Computed values

Within SevenNet-0 (machine-learned potential), a neutral As-site vacancy (next to 4 Al) in Al3InAs4 in I212121 (32-atom supercell, elemental reference states) is found to have an energy of formation of 3.44 eV.

Within DFT (PBEsol), neutral S on the Sn site (next to 2 S and 4 Te) in Sn3Ge3STe5 in P1 (24-atom supercell, elemental reference states) is found to have an energy of formation of 1.33 eV.

A neutral Al vacancy (site 5 of 6) in Al6P2As3Sb in P3m1 (48-atom cell, from the pure elements) was studied in MACE-MPA-0 (machine-learned potential), where its energy of formation equals 3.49 eV.

A neutral Se-site vacancy (site 2 of 3) in a sheet of Pt2Hf2S3Se5 (36-atom supercell, elemental reference states) was studied in r2SCAN+SOC (remark: doubtful: it includes the strain energy of another functional's geometry), where its energy of formation equals 1.29 eV.

A neutral Cu vacancy (site 1 of 3) in CoNiCu3Al5 in P4mm (40-atom cell, from the pure elements) was studied in DFT (PBEsol), where its energy of formation equals 0.36 eV.

Within hybrid DFT (HSE06), neutral Mg on the Cu site (next to 2 Cu and 8 Zn) in Zn9Cu3Mg in P-1 (26-atom supercell, elemental reference states) (remark: doubtful: it includes the strain energy of another functional's geometry) is found to have an energy of formation of 1.14 eV.

Within DFT (r2SCAN), a neutral Ga-on-Al antisite in In2GaAl2N5 in I-4m2 (50-atom cell, from the pure elements) is found to have an energy of formation of 1.88 eV.

A neutral Mg-site vacancy in Ir2MgO6 in P42/mnm (36-atom supercell, elemental reference states) was studied in MS0 (remark: doubtful: it includes the strain energy of another functional's geometry), where its energy of formation equals 7.27 eV.

Neutral C on the Ni site in NiCo2ScC in P4/mmm (30-atom supercell, elemental reference states) was studied in DFT (LDA) (remark: doubtful: it includes the strain energy of another functional's geometry), where its energy of formation equals 1.64 eV.

Within r2SCAN+SOC, a neutral C-site vacancy (next to 6 V) in VNbCSn in P-3m1 (32-atom supercell, elemental reference states) (remark: doubtful) is found to have an energy of formation of 2.22 eV.

A neutral Cr-site vacancy (next to 8 Cr) in Cr3W in Fm-3m (W-rich case, periodic cell with 32 atoms) was studied in BEEF-vdW (remark: doubtful: it includes the strain energy of another functional's geometry), where its energy of formation equals 3.32 eV.

Within DFT (PBEsol), a neutral La-site vacancy in Rh3VLa2As4 in P-4m2 (30-atom supercell, elemental reference states) is found to have an energy of formation of 4.61 eV.